DFT results

Compound  Space group  Functional  Result
SnNi2Sc  P6_3/mmc  r2SCAN meta-GGA  N(EF) with SOC 0.33 per eV per atom
ordered Ba2.5Sr0.5Au2  C2/m  r2SCAN meta-GGA  N(EF) with SOC 0.66 per eV per atom
Mg2CuSn  P21/m  r2SCAN meta-GGA  N(EF) with SOC 0.27 per eV per atom
Al2Zn3Au8  Cmmm  r2SCAN meta-GGA  N(EF) with SOC 0.31 per eV per atom
ordered Ta0.5Nb1.5GaC  P3m1  r2SCAN meta-GGA  N(EF) with SOC 0.42 per eV per atom
Rh2TaSr  P4/mmm  r2SCAN meta-GGA  N(EF) with SOC 0.82 per eV per atom
Ir2MoSi3  Pmc2_1  r2SCAN meta-GGA  N(EF) with SOC 0.69 per eV per atom
CuNbHf2  P4/mmm  r2SCAN meta-GGA  N(EF) with SOC 1.03 per eV per atom; cohesive energy including spin-orbit coupling 5.58 eV/atom